## RhF$_{6}$···CH$_{3}$C(O)OH reactant complex on the gas-phase protonolysis pathway to Rh(CH$_{3}$C(O)O)F$_{5}$ + HF, quartet
r2SCAN-D4//ωB97X-D3(BJ) results
remark: not checked against measurements
H − H(separated reactants) at 298 K: -50.7 kJ/mol